When NdScO3(101) (Pnma) covered by SrBi2Ta2O9(100) (Cmc21) is calculated with r2SCAN+rVV10 with HSE06 band edges (remark: 4f levels left out), the barrier height for holes going from SrBi2Ta2O9 to NdScO3 is 0.04 eV and the barrier height for electrons going from NdScO3 to SrBi2Ta2O9 is -2.34 eV.